Compound & Space group & System & Method & Remark & Result \\
\hline
*CH$_{2}$N → *CH$_{2}$ + *N over Cu(111) & - & - & r2SCAN+rVV10//rev-vdW-DF2 & not checked against measurements & reaction energy for separately adsorbed reactants and products 1.70 eV \\
YAl$_{3}$N$_{4}$ & Cm, no. 8 & Cu$_{\mathrm{Al}}$, alloy with ordered site occupancy, 2a crystallographic site with 4 adjacent nitrogen atoms, 1.96 Å away on average, μ$_{i}$ set to the energy per atom of each pure element & rev-vdW-DF2 with HSE06 band edges & not checked against measurements & formation energy ΔE$_{f}$ with the Fermi level at the center of the bandgap 4.62 eV; energetically most favorable charge state, Fermi level halfway between VBM and CBM -1 e \\
w-GaN:Gd with Gd at 41.7% of cation sites & - & zero stress, one Ga$_{28}$Gd$_{20}$N$_{48}$ SQS supercell, best unconstrained minimum-energy path found for switching 48 f.u. & r2SCAN+rVV10 & not checked against measurements & energy barrier for polarization reversal 47.0 meV per formula unit \\
decomposition of surface-bound CH$_{3}$CH(CH$_{3}$)OH to surface-bound CH$_{3}$CH(CH$_{2}$)OH and H on Rh(111) with 9.9 coadsorbed CO per nm² & - & A = 1.01 nm² & RPBE//rev-vdW-DF2 & - & difference in gas-referenced transition-state energy between the covered and clean surfaces (covered − clean) 1.28 eV \\
amorphous InGaZnO4 of low density (5.53 g/cm³) & - & O atom (bonded to 2 In, 1 Ga and 1 Zn; 3.68 Å from the defect) at interstitial H (charge +1; as a hydroxyl; nearest metals Zn at 2.3 Å, Ga at 2.5 Å, In at 2.6 Å, Zn at 2.8 Å and In at 2.9 Å) & r²SCAN & such values missed their lab check; a learned potential made the glass & oxygen-17 quadrupolar coupling C_Q -3.28 MHz; electric field gradient asymmetry parameter 0.47 \\
bare Si(100) in the p(2×2) buckled-dimer reconstruction & - & O atom (bonded to H and C, and to Si of the surface) of intact adsorbed MeOH, adsorbate coverage of 0.85 per nm² & PBEsol ΔSCF on r2SCAN+rVV10 geometries & not checked against measurements & O 1s core-level shift relative to O bonded to H and C in gas-phase methanol 0.74 eV \\
aqueous species Cd(C$_{2}$H$_{4}$NO$_{2}$)(H$_{2}$O)$_{4}$⁺ & - & octahedral, singlet, ligand bound by 1 amine N and 1 carboxyl O; ligand, in any protonation state: glycinate & B3LYP-D4/C-PCM with 12 explicit outer waters & - & mean length of the Cd–N bonds to the ligand's amine donors 2.297 angstrom; average bond distance between Cd and the carboxyl O of the ligand 2.377 angstrom; average cadmium–water bond length 2.366 angstrom; number of hydrogen bonds donated to outer-sphere water molecules 9; number of solute–outer water hydrogen bonds with the solute as acceptor 6 \\
methylated amorphous SiO2 (a model of SiOCH), with 2.8 Si-CH3 and 1.4 OH per nm² & - & reaction C4H7O2* + H* → nPrCOOH at a full inhibitor layer of butanoic acid (bound by nPrCOOH + OH* → C4H7O2* + H2O; 0.7 per nm²), 1.45 nm² cell & rev-vdW-DF2//r2SCAN+rVV10 & r2SCAN+rVV10 missed its lab check on layers' densities and losses; one patch of a glass that a learned potential made; the products lie above the transition state; the saddle may be that of another motion; the slab may have a lower form & reaction barrier 0.56 eV \\
Ti substituting for Al at the coincidence interface of Al3Sc(111) with O-terminated α-quartz SiO2(0001) & - & one solute atom per 0.87 nm², matched at 3:4 surface cells, rotated by 30°, SiO2 strained by 1.7% and 1.7% & r²SCAN & not checked against measurements; an idealized interface, with no sites tried inside the SiO2; the partner has distorted; a lower structure may exist; the conductor would break within itself first; the fracture surfaces are metastable; the bare oxygen-rich face may have a lower form & energy to move a solute from a substitutional site in bulk Al$_{3}$Sc to the Al$_{3}$Sc fracture surface (negative if bound) -0.21 eV \\
the reaction OSiO* → SiO* + O* on Si-terminated IrSi(011) (axes b < a < c) & - & - & harmonic transition-state theory on r2SCAN+rVV10//rev-vdW-DF2 & the same calculation in rev-vdW-DF2 missed its lab check on barriers & log₁₀ of the forward rate constant k$_{f}$ (s⁻¹) at 200 °C -1.9; log₁₀ of the forward rate constant k$_{f}$ (s⁻¹) at 300 °C 0.8; log₁₀ of the forward rate constant k$_{f}$ (s⁻¹) at 400 °C 2.7; log10 of the reverse rate constant in s⁻¹ at 300 °C, per site at unit coverages 11.6 \\
gas-phase reaction YCp3 + NH3 → YCp2(NH2) + CpH & - & - & ωB97M(2)//PBE0-D3(BJ) & not checked against measurements & enthalpy of reaction at 298 K 91.3 kJ/mol \\
model native oxide of Cu: Cu$_{2}$O(100), bridging OH coverage 5.6 per nm² & - & reaction [C2H5O]* + MoCl5 → Cl* + [C2H5O]MoCl4 at a full inhibitor layer of ethanol (bound by EtOH + OH* → C2H5O* + H2O; 5.6 per nm²), cell footprint 1.43 nm², gas pressure set to 10 Pa & transition-state theory on r2SCAN+rVV10 & not checked against measurements; from a constrained structure, not a true saddle; other bonds change too; with estimated vibrations & log10(k_−1/s⁻¹) for the reverse step at 400 °C 6.2 \\
aqueous half-reaction [MoO(OH)2(H2O)3]⁺ + e⁻ ⇌ [Mo(OH)4(H2O)2] & - & - & PBE0-D3(BJ)/SMD//B3LYP-D4 with no outer waters and a literature proton hydration energy & the same calculation in ωB97M-V/SMD missed its lab check; the method's mean absolute error on like measurements is 0.38 V & standard redox potential (vs. SHE) -0.42 V \\
a free-standing (11-20) film of 10 cation layers cut from wurtzite (P63mc) ZnO & - & with 1 H2O taken up on each face per 29 Å² cell & r2SCAN+rVV10 & not checked against measurements & ECN of cation layer 1 from each surface, averaged over the two sides 3.4; ECN of cation layer 2 from each surface, averaged over the two sides 4.0; ECN of cation layer 3 from each surface, averaged over the two sides 4.0; ECN of cation layer 4 from each surface, averaged over the two sides 4.0; ECN of cation layer 5 from each surface, averaged over the two sides 4.0 \\
4H-SiC & P6$_{3}$mc, no. 186 & (O$_{\mathrm{C}}$–As$_{\mathrm{Si}}$) defect complex, 4H polytype, charge +2, spin 1/2, on the hexagonal site of C and the quasi-cubic site of Si, about Cs symmetry, nucleus: Si with 4 C at 1.86 to 1.89 Å, 2.97 Å from the atom with the most spin, mean of 2 alike & DD-PBE0 on HSE06 geometries & - & Voronoi spin population of the atom 0.024 electrons \\
amorphous HfO2 with 6.7 OH per nm² & - & reaction O-H* + Hf(NMe2)4 → O-Hf(NMe2)3* + HNMe2 (Hf(NMe2)4 = tetrakis(dimethylamido)hafnium) at a full inhibitor layer of methoxytrimethylsilane (bound by SiMe3(OMe) + H* → SiC3H9* + CH4O; 2.5 per nm²), 1.19 nm² cell & rev-vdW-DF2//r2SCAN+rVV10 & not checked against measurements; a surface atom is drawn up, over an unknown barrier; one patch of a glass that a learned potential made & energy of the adsorbed products relative to the separated reactants -0.27 eV; reaction energy from the separated reactants to the separated products 0.06 eV \\
w-GaN:Y with Y at 16.7% of cation sites & - & (0001) layer biaxially strained by -3%, one quasi-random Ga$_{40}$Y$_{8}$N$_{48}$ structure, one polar domain & r²SCAN & the same calculation in r2SCAN+rVV10 missed its lab check & clamped-film piezoelectric coefficient d$_{33}$,f along the film normal 1.84 pm/V \\
Co & P6$_{3}$/mmc, no. 194 & isolated 1.39 nm thick (0001) slab, 7 monolayers & r2SCAN on rescaled PBEsol geometries & - & g(E$_{F}$), electronic density of states per atom at the Fermi level 0.798 states/(eV atom) \\
(0001)-oriented wurtzite-type GaN between N-terminated MoN(0001) electrodes at zero bias & - & t$_{FE}$ = 8 cation layers, MoN (NiAs type) strained to match the FE, single domain, abrupt metal/FE interfaces & r2SCAN+rVV10 & not checked against measurements & minimum in-plane principal strain applied to the electrode to match the film (positive for tension) -3.4 %; principal strain ε$_{max}$ of the electrode constrained to the film lattice (negative if compressive) -3.4 % \\
H$_{2}$(ads) → 2 H(ads) on Mo(110) with 10.7 preadsorbed H atoms per nm² & - & A = 1.12 nm² & RPBE//rev-vdW-DF2 & it may split as it lands & energy barrier for the surface reaction from the adsorbed initial state 0.00 eV \\
amorphous In-Ga-Zn oxide (In:Ga:Zn = 1:3:6) & - & O atom (bonded to 1 Ga and 3 Zn; 2.94 Å from the defect) at an O vacancy holding one H (charge -1; as H on metal; the missing O was bonded to 1 Ga and 2 Zn; nearest metals Ga at 1.5 Å, Zn at 1.7 Å, Zn at 1.8 Å, Zn at 2.7 Å and Ga at 3.3 Å) & r²SCAN & not checked against measurements; a learned potential made the glass; metals trap two of the electrons, and in HSE06 such forms are almost never as stable as charge +1; without the cell's charged background, about 0.2 eV higher per unit of positive charge; with the core hole its sign may differ & ΔE$_{B}$(O 1s, initial state) with respect to the pristine-film O average -0.31 eV; initial-state O 1s core-level binding energy shift relative to the same atom in the defect-free structure -0.36 eV \\
a free-standing (110) film of 8 cation layers cut from cubic (fluorite, Fm-3m) CeO2 & - & with 1 H2O taken up on each face per 42 Å² cell & r2SCAN on r2SCAN+rVV10 geometries & not checked against measurements & energy relative to the bulk cubic (fluorite, Fm-3m) phase and free H2O at 0 K 263.5 meV per cation \\
polar orthorhombic (Pca21) Hf0.5Zr0.5O2 with Si on 6.25% of the cation sites & - & (001) film at -3% biaxial strain, one quasi-random Hf15Zr15Si2O64 cell, uniform polarization reversal with the polar and spacer layers swapping roles & r2SCAN+rVV10 & - & anion switching displacement relative to the cations (mean) 0.560 angstrom; path-averaged Z* per anion -2.02 e \\
amorphous In-Ga-Zn oxide (In:Ga:Zn = 4:1:1) & - & In atom (bonded to 5 O; 3.99 Å from the defect) at an O vacancy (charge +2; the missing O was bonded to 1 In, 1 Ga and 2 Zn; nearest metals In at 2.3 Å, Zn at 2.4 Å, Zn at 2.5 Å, Ga at 3.1 Å and Zn at 3.2 Å) & r²SCAN & not checked against measurements; a learned potential made the glass; includes a lasting rearrangement of the glass; without the cell's charged background, about 0.2 eV higher per unit of positive charge; with the core hole its sign may differ & ΔE$_{B}$(In 1s, initial state) with respect to the pristine-film In average -0.23 eV; initial-state In 1s core-level binding energy shift relative to the same atom in the defect-free structure -0.06 eV \\